Simulation summary

| Compound | Space group | Functional | Result |
|---|---|---|---|
| MgPtGa2 | Cmcm, orthorhombic | r2SCAN | shear modulus 31.4 GPa; Young's modulus 85.8 GPa; Poisson ratio 0.37; density 8.75 g/cm³; hydrostatic bulk modulus 105 GPa; universal anisotropy index 2.7 |
| C28H46Li2N4 | P-1, triclinic | r²SCAN+rVV10 | mean Bader charge (Li) 0.88 e; mean Bader charge (C) 0.07 e; mean Bader charge (N) -1.13 e; mean Bader charge (H) 0.02 e |
| Mn2PdCl8 | C2/m, monoclinic | r²SCAN+U+rVV10 | hole mass (along b) 17 m_e; hole mass (at 2° from the normal to the ab plane) 19 m_e |
| Hf6IrSb2 | P-62m | r2SCAN | field gradient Vzz (Sb) -1.69 ×10²¹ V/m²; field gradient's asymmetry (Sb) 0.00; quadrupole coupling size (Sb) 22.2 MHz; highest NQR line (Sb) 6.65 MHz |
| CeAcBeN3 | P21/m | r2SCAN | calculated least direct gap with spin-orbit coupling 1.26 eV |
| C2H6N2O | P212121, orthorhombic | r²SCAN+rVV10 | electron effective mass 12.00 electron masses |
| FeSn(BO3)2 | P-1 | r²SCAN+U | electron mass (at 19° from the normal to the ac plane) 0.52 m_e; electron mass (at 11° from a) 0.54 m_e; electron mass (normal to the ab plane) 1.1 m_e |
| CaMgTe2 | Pmmn, orthorhombic | r²SCAN+rVV10 | electron mass (along c) 0.40 m_e; electron mass (along a) 0.47 m_e; electron mass (along b) 0.51 m_e |
| PbAc2I2 | R-3m, rhombohedral | r²SCAN+rVV10 | volume 44.3 Å³ per atom |
| Sc4Co3Sb4 | Pm, monoclinic | r2SCAN | mean Bader charge (Sc) 1.52 e; mean Bader charge (Co) -0.48 e; mean Bader charge (Sb) -1.16 e |
| Cs2LiV3F12 | R-3, rhombohedral | r²SCAN+U | nearest neighbours (V–F) 1.88 Å; nearest neighbours (Li–F) 2.04 Å; nearest neighbours (Cs–F) 3.12 Å |
| SrBi2F8 | C2/m, monoclinic | r2SCAN | electron mass (at 3° from the normal to the ab plane) 0.80 m_e; electron mass (along b) 1.4 m_e; electron mass (at 3° from a) 3.3 m_e |